First-principles data

compound & method & remark & E_d (hopping, easiest direction) [eV] \\
\hline
single chromium atom on the (111) face of platinum & r2SCAN+rVV10 & this method missed its lab check on barriers & 0.148 \\